First-principles data

Compound	Theory	Remark	Work of separation [J/m²]
hexagonal WN(101̄0)/monoclinic BiS₂(101̄)	r²SCAN+rVV10	this method failed a lab check: work of separation	0.77